According to HISS, Hg3BrF5 [No. 8] has a HISS-predicted energy gap of 2.38 eV and a computed difference between the lowest direct and fundamental band gaps (E_dir − Eg) in HISS of 0.00 eV.